crystal, symmetry, system, functional, work function [eV]
barium silver silicide (BaAgSi), P2₁3, "(001) surface, 6.8 Å thick film", GGA-PBEsol, 3.50
Zr₂NbAg intermetallic, -, "slab cut parallel to the (110) plane, about 7 Å thick, with cadmium in place of the outermost silver", DFT-LDA, 4.01